Calculated properties

| compound | symmetry | system | method | remark | result |
|---|---|---|---|---|---|
| Pt3B2 | R-3c | - | r²SCAN | - | shear modulus of elasticity 83 GPa; Young's modulus (Y) 225 GPa |
| CdGeS | Imm2 | - | evGW0 | - | calculated bandgap 0.89 eV |
| LiGaSiSe4 | I-4 | (101) surface | r²SCAN+rVV10 | may be polar | surface energy γ 0.55 J m⁻² |
| ruthenium(IV) sulfide(101) | Pnnm, No. 58 | - | r²SCAN | - | surface energy γ 1.06 J m⁻² |
| Na₂MgMnF₆ | Pna2₁, No. 33 | - | r²SCAN+U | without LO-TO splitting | ω_max(Γ) 523 cm-1 |
| TlIn₂S₄ | Fd-3m, No. 227 | - | r²SCAN | - | Fermi velocity (RMS average) 4.64 10⁵ m/s; plasma frequency along the a axis 2.54 eV; plasma energy along the b direction 2.54 eV; plasma frequency along the c axis 2.54 eV |
| Li2BiSbSe2S2 | R-3m | - | HSE | - | calculated smallest direct gap 1.29 eV |
| Al₃Te₅ | Pmma, No. 51 | - | r²SCAN | - | magnetic moment per atom 0.00 Bohr magnetons per atom |